DFT results

crystal  space group  theory  formation enthalpy [eV per atom]
Sc2MgRh4Ge3  P-4m2, no. 115  r²SCAN  -0.74